DFT results

Calculations on CuInHfSe₃ in No. 63 with r2SCAN yield a density ρ of 7.05 g/cm3, a formation energy with respect to competing phases of 74 meV atom⁻¹ and a cohesive energy of 4.30 eV/atom.
With r2SCAN, we obtain for MnAuHg in Amm2 a density ρ of 13.22 g/cm3, a formation energy with respect to competing phases of 88 meV atom⁻¹, a cohesive energy of 2.50 eV/atom and a density of states at the Fermi level of 0.35 per eV per atom.
Calculations on K₄Sc₂S₅ in No. 14 with r²SCAN+rVV10 yield a density ρ of 2.37 g/cm3, a formation energy with respect to competing phases of 69 meV atom⁻¹ and a cohesive energy of 4.27 eV/atom.
With r2SCAN, we obtain for MgTa₆O₁₆ in No. 6 a density ρ of 8.43 g/cm3, a formation energy with respect to competing phases of 44 meV atom⁻¹ and a cohesive energy of 7.19 eV/atom.